Calculated properties

| Compound | System | Functional | Remark | Quadrupole coupling C_Q of ¹⁷O [MHz] |
|---|---|---|---|---|
| a-InGaZnO$_{4}$ cooled at a rate of 3 × 10¹² K/s | O atom (bonded to 1 Ga and 2 Zn; 2.99 Å from the defect) at an O vacancy holding one H (charge -1; as H on metal; the missing O was bonded to 1 Ga and 3 Zn; nearest metals Zn at 2.0 Å, Ga at 2.0 Å, In at 2.1 Å, Zn at 2.8 Å and Ga at 2.9 Å) | LAK on r²SCAN geometries | such values missed their lab check; a learned potential made the glass; metals trap two of the electrons, and in HSE06 such forms are almost never as stable as charge +1 | 3.50 |